First-principles data

With DFT-r2SCAN, we obtain for Ba2Sn3S8 in C2/m a unit cell dimension a of 15.02 Å, a cell parameter along the b axis of 7.683 Å and a length of lattice vector c of 6.609 Å.

Calculations on Rh3Co4 in R3m with DFT-PBEsol yield a unit cell dimension a of 2.590 Å, a length of lattice vector c of 43.34 Å, a volumetric mass density of 10.77 g/cm3, an average nearest-neighbor distance ⟨d_NN⟩ of 2.506 Å and a min. internuclear distance of 2.436 Å.

Calculations on a Si-on-Al substitution (SiAl) (site 2 of 5) in NbWAl10 in P312 (substituted fraction x = 1/40) with DFT-r2SCAN yield a unit cell dimension a of 4.897 Å, a length of lattice vector c of 8.917 Å, an average distance from the dopant site to its 12 nearest neighbors of 2.776 Å and a volumetric strain based on volume per atom of -0.413 %.

With DFT-HSE06, we obtain for a Nb-on-Cu substitution (NbCu) in CuCNS in P63mc (substituted fraction x = 1/8) a unit cell dimension a of 3.921 Å, a length of lattice vector c of 10.94 Å, a mean distance between the dopant and the closest atom of 2.054 Å and a volumetric strain based on volume per atom of 1.506 %.

Calculations on a vanadium-on-Ti substitution (next to 1 Rh and 12 Ti) in Ti5Rh in P4/mmm (substituted fraction x = 1/20) with DFT-r2SCAN yield a unit cell dimension a of 3.056 Å, a length of lattice vector c of 10.37 Å, an average distance from the dopant site to its 13 nearest neighbors of 2.858 Å and a volumetric strain based on volume per atom of -1.191 %.

With DFT-r2SCAN, we obtain for BaIn2P2 in C2/m a unit cell dimension a of 7.275 Å, a cell parameter along the b axis of 4.201 Å, a length of lattice vector c of 9.514 Å, a volumetric mass density of 5.066 g/cm3, an average nearest-neighbor distance ⟨d_NN⟩ of 2.771 Å and an avg. distance from Ba to its 6 NNs of 3.219 Å.

With r2SCAN+D3(BJ), we obtain for ZrTi2SnSe8 in C2/m a unit cell dimension a of 12.86 Å, a cell parameter along the b axis of 7.378 Å and a length of lattice vector c of 6.080 Å.

Calculations on a P-on-Se substitution (PSe) (site 2 of 5) in Cd4Zn2Se5Te in P3m1 (substituted fraction x = 1/15) with DFT-r2SCAN yield a unit cell dimension a of 4.227 Å, a length of lattice vector c of 21.29 Å, an average distance from the dopant site to its 4 nearest neighbors of 2.482 Å and a volumetric strain based on volume per atom of -1.129 %.

Calculations on an Ag-on-Hg substitution (AgHg) (next to 2 Se and 2 Te) in Cd2Hg2Se3Te in P1 (substituted fraction x = 1/8) with DFT-r2SCAN yield a unit cell dimension a of 4.361 Å, a cell parameter along the b axis of 7.669 Å, a length of lattice vector c of 7.680 Å, an average distance from the dopant site to its 4 nearest neighbors of 2.674 Å and a volumetric strain based on volume per atom of -0.976 %.

With DFT-r2SCAN, we obtain for an Ag-on-Pt substitution (AgPt) in Sr6RhPt in P-31c (substituted fraction x = 1/4) a unit cell dimension a of 7.390 Å, a length of lattice vector c of 14.31 Å, an average distance from the dopant site to its 6 nearest neighbors of 3.186 Å and a volumetric strain based on volume per atom of 1.491 %.

Calculations on TiTa2NbCo8 in Pmm2 with DFT-r2SCAN yield a unit cell dimension a of 4.764 Å, a cell parameter along the b axis of 4.770 Å and a length of lattice vector c of 6.736 Å.

With DFT-r2SCAN, we obtain for Ba2Cu6P3 in P-62m a unit cell dimension a of 7.849 Å and a length of lattice vector c of 4.128 Å.

With DFT-r2SCAN, we obtain for Ti substituting for Hg in Cu2HgSiS4 in Pmn21 (1 in 4) a unit cell dimension a of 7.611 Å, a cell parameter along the b axis of 6.432 Å, a length of lattice vector c of 6.238 Å, an average distance from the dopant site to its 4 nearest neighbors of 2.487 Å and a volumetric strain based on volume per atom of -0.654 %.

Calculations on Ga4BP5 in I-4m2 with DFT-r2SCAN yield a unit cell dimension a of 3.705 Å and a length of lattice vector c of 26.79 Å.

With DFT-r2SCAN, we obtain for a Ga-on-Si substitution (GaSi) (site 7 of 8) in Si8Ge5Sn3 in Cm (substituted fraction x = 1/16) a unit cell dimension a of 17.73 Å, a cell parameter along the b axis of 3.980 Å, a length of lattice vector c of 13.51 Å, an average distance from the dopant site to its 4 nearest neighbors of 2.525 Å and a volumetric strain based on volume per atom of 0.130 %.

Calculations on Sc2Au3In in P-3m1 with DFT-r2SCAN yield a unit cell dimension a of 4.760 Å and a length of lattice vector c of 11.82 Å.

Calculations on a Rh-on-Co substitution (RhCo) (next to 4 Ag, 5 Co and 3 Cu) in Co3AgCu2 in Cm (substituted fraction x = 1/18) with DFT-PBEsol yield a unit cell dimension a of 13.31 Å, a cell parameter along the b axis of 2.570 Å, a length of lattice vector c of 4.447 Å, an average distance from the dopant site to its 12 nearest neighbors of 2.603 Å and a volumetric strain based on volume per atom of 0.926 %.

With DFT-r2SCAN, we obtain for Ca2LaAgF8 in I4/mmm a unit cell dimension a of 5.569 Å and a length of lattice vector c of 11.31 Å.

With DFT-r2SCAN, we obtain for a Se-on-B substitution (SeB) in Mg3BN3 in P63/mmc (dopant: Se, 12.5%) a unit cell dimension a of 3.549 Å, a length of lattice vector c of 16.13 Å, an average distance from the dopant site to its 2 nearest neighbors of 1.779 Å and a volumetric strain based on volume per atom of 1.519 %.

Calculations on a Na-on-Y substitution (Na_Y) in wakefieldite (YVO4) (substituted fraction x = 1/6) with DFT-r2SCAN yield a unit cell dimension a of 7.151 Å, a length of lattice vector c of 6.318 Å, an average distance from the dopant site to its 8 nearest neighbors of 2.458 Å and a volumetric strain based on volume per atom of 0.918 %.

With DFT-r2SCAN, we obtain for a Pt-on-Ir substitution (PtIr) in IrSb in P63/mmc (substituted fraction x = 1/24) a unit cell dimension a of 4.034 Å, a length of lattice vector c of 5.562 Å, an average distance from the dopant site to its 8 nearest neighbors of 2.757 Å and a volumetric strain based on volume per atom of 0.249 %.

With DFT-PBEsol, we obtain for a (110) thin film of Nb2WMo (thickness ≈ 9 Å) a unit cell dimension a of 4.523 Å, a cell parameter along the b axis of 6.396 Å, an average nearest-neighbor distance ⟨d_NN⟩ of 2.708 Å and a thickness between the outermost atoms of 6.700 Å.

With DFT-r2SCAN, we obtain for a Ta-on-vanadium substitution (Ta_V) (4-fold site) in Sc2VO5 in I-4 (substituted fraction x = 1/5) a unit cell dimension a of 7.790 Å, a length of lattice vector c of 14.60 Å, an average distance from the dopant site to its 4 nearest neighbors of 1.855 Å and a volumetric strain based on volume per atom of 0.808 %.

With DFT-r2SCAN, we obtain for ZrPd5Zn4 in P4/mmm a unit cell dimension a of 3.029 Å and a length of lattice vector c of 16.08 Å.

With DFT-PBEsol, we obtain for a K-on-La substitution (KLa) (9-fold site) in La3Al2O7 in I4/mmm (substituted fraction x = 1/12) a unit cell dimension a of 3.759 Å, a length of lattice vector c of 20.02 Å, an average distance from the dopant site to its 9 nearest neighbors of 2.693 Å and a volumetric strain based on volume per atom of -0.035 %.

Calculations on CaLa2Ni4Ga2 in C2/m with DFT-PBEsol yield a unit cell dimension a of 10.17 Å, a cell parameter along the b axis of 4.131 Å, a length of lattice vector c of 8.119 Å, a volumetric mass density of 6.826 g/cm3, an average nearest-neighbor distance ⟨d_NN⟩ of 2.553 Å and an angle β between the conventional lattice vectors a and c of 99.34 deg.

With DFT-r2SCAN, we obtain for KAu2AsSe4 in I222 a unit cell dimension a of 6.549 Å, a length of lattice vector c of 8.666 Å, a volumetric mass density of 5.807 g/cm3, an average nearest-neighbor distance ⟨d_NN⟩ of 2.526 Å and an avg. distance from As to its 4 NNs of 2.365 Å.

With DFT-r2SCAN, we obtain for ScCuIn in P-62m a unit cell dimension a of 7.364 Å, a length of lattice vector c of 3.526 Å, a volumetric mass density of 6.717 g/cm3, an average nearest-neighbor distance ⟨d_NN⟩ of 2.736 Å and a min. internuclear distance of 2.651 Å.

With DFT-PBEsol, we obtain for Re substituting for Mn in Mn2Fe4PdNi5 in P2/m (1 in 4) a unit cell dimension a of 5.022 Å, a cell parameter along the b axis of 3.602 Å, a length of lattice vector c of 7.960 Å, an average distance from the dopant site to its 12 nearest neighbors of 2.536 Å and a volumetric strain based on volume per atom of 1.273 %.

With DFT-r2SCAN, we obtain for an As-on-Ge substitution (AsGe) (site 1 of 4) in LaYNi2Ge4 in C2 (substituted fraction x = 1/16) a unit cell dimension a of 4.233 Å, a cell parameter along the b axis of 16.67 Å, a length of lattice vector c of 4.192 Å, an average distance from the dopant site to its 4 nearest neighbors of 2.376 Å and a volumetric strain based on volume per atom of 0.211 %.

Calculations on Ge2OF4 in Cc with r2SCAN+rVV10 yield a unit cell dimension a of 5.448 Å, a cell parameter along the b axis of 18.88 Å and a length of lattice vector c of 5.147 Å.

Calculations on W6Mo in I4/mmm with DFT-r2SCAN yield a unit cell dimension a of 3.167 Å, a length of lattice vector c of 22.15 Å, a volumetric mass density of 17.92 g/cm3, an average nearest-neighbor distance ⟨d_NN⟩ of 2.741 Å and a min. internuclear distance of 2.738 Å.